Computed values

At the PBE+D3(BJ) level, ordered Ge0.5Si0.5O2 (space group P1, triclinic) (ordered C2 structure with 75% unlike-atom pairs) shows a volume of 15.2 Å³ per atom.